| compound | system | functional | remark | oxygen-17 quadrupolar coupling C_Q [MHz] |
|---|---|---|---|---|
| reduced-density amorphous InGaZnO$_4$ (ρ = 5.53 g cm⁻³) | O atom (bonded to 3 In and 1 Zn at 2.03 to 2.21 Å), melt-quench model no. 2, without defects | HSE06 on r²SCAN geometries | such values missed their lab check; a learned potential made the glass | 2.75 |